Computed values

orthorhombic Y2SSe2 (space group Immm), (010) surface plane, 8.4 Å film by r2SCAN -> EA 3.77 eV
orthorhombic Zr3TiFe2As3 (space group Amm2) by PBEsol -> DOS within ~0.4 eV of E_F 0.785 states/eV per atom, spin polarization around the Fermi energy -26.88 %, Hill-averaged shear modulus G_H 79.83 GPa, Hill-averaged Young's modulus 205.4 GPa, highest zone-center phonon frequency of the computed cell 328.2 1/cm, maximum atom-resolved spin moment 1.422 μB
monoclinic K2Ag2ZrS4 (space group C2), neutral Zr-on-Ag antisite (site 1 of 2), 36-atom cell, from the pure elements by HSE06 (remark: doubtful: it includes the strain energy of another functional's geometry) -> E_form -0.13 eV
rhombohedral HgZn4S4Se (space group R3m), Ga atom occupying a Hg lattice site, 1 in 4 by PBEsol (remark: doubtful: the moment doesn't fit the electron count, so bands are partly filled on this k-mesh) -> total magnetic moment per cell 0.754 μB, maximum atom-resolved spin moment 0.117 μB
Cu2GeS2Se (space group Imm2) by r2SCAN+rVV10 -> DOS within ~0.4 eV of E_F 0.079 states/eV per atom
rhombohedral ordered Cd0.4Zn0.6O (space group R-3m), In atom occupying a Cd lattice site, 1 in 8 by PBEsol -> DOS within ~0.4 eV of E_F 0.030 states/eV per atom
NiCu5 (space group Amm2), (010) surface, 7.5 Å film by r2SCAN -> electron work function 4.35 eV
cubic Zn7Al (space group Fm-3m), Hg atom occupying an Al lattice site, 1 in 4 by r2SCAN+SOC -> DOS within ~0.4 eV of E_F 0.300 states/eV per atom
tetragonal ordered Mg0.25Cd0.75Te (space group I-42m), neutral interstitial O, 40-atom cell by r2SCAN -> maximum host-atom displacement 0.578 Å
trigonal Al6As5N (space group P31m) by r2SCAN -> theoretical electronic band gap 1.28 eV
triclinic La6GeP2Te3 (space group P-1), neutral Te-on-P antisite, 36-atom cell by r2SCAN -> average outward breathing displacement of the defect's nearest neighbours 0.179 Å, maximum host-atom displacement 0.202 Å
tetragonal PtAuCuIn (space group I-4m2), Mn atom occupying a Pt lattice site, 1 in 8 by HSE06 -> substitution energy 0.96 eV
cubic Cs2TaBr6 (space group Fm-3m), neutral interstitial O, 36-atom cell by LDA -> DOS within ~0.4 eV of E_F 0.595 states/eV per atom
rutile WO2 (space group P42/mnm), (101) surface plane, 7.1 Å film by r2SCAN (remark: doubtful: the cells may differ in a second way, such as a distortion that only some of them made, so their differences needn't come from the stated change) -> specific surface energy 1.68 J/m²
orthorhombic ordered GeS0.5Te0.5 (space group Pmc21), atomically thin sheet, 2 layers by rVV10 (remark: doubtful) -> ionization potential 4.49 eV
Ti3Ir2NiIn2Al, (010)-oriented slab, about 13 Å thick (on the ordered crystal's own axes) by PBEsol -> electron work function 4.46 eV
tetragonal FeCo8 (space group I4/mmm), (100) surface plane, 11.1 Å film by HSE06 (remark: doubtful: the run may have ended in a false, metastable or unconverged electronic or spin state) -> net magnetic moment μ 2.02 μB/atom
monoclinic ScIn2Ga4AlAs8 (space group Pm) by HSE06 -> theoretical electronic band gap 0.90 eV
orthorhombic AuAgCu2 (space group Pmmm), neutral Ag-on-Cu antisite, 32-atom cell by optPBE-vdW -> DOS within ~0.4 eV of E_F 0.270 states/eV per atom
SrRuZnP (space group P4/nmm), (101) surface, 11.1 Å film by vdW-DF-C09 -> DOS within ~0.2 eV of E_F 0.459 states/eV per atom
hexagonal Ba3As2P (space group P-62m), neutral Ba vacancy (site 1 of 2), 36-atom cell, from the pure elements by PET-OMat-S (machine-learned potential) -> E_form 3.17 eV
rhombohedral CrNbCN (space group R3m), Sn atom occupying a Nb lattice site, 1 in 7 by PBEsol -> substitution energy 5.29 eV
tetragonal FeNbGe2 (space group P4/nmm) by PET-OMat-S (machine-learned potential) (remark: without LO-TO splitting) -> highest optical phonon frequency at Γ 251 1/cm
hexagonal YbOs2 (space group P63/mmc), neutral Os vacancy (6-fold site), 36-atom cell, Yb-rich by r2SCAN -> E_form 2.45 eV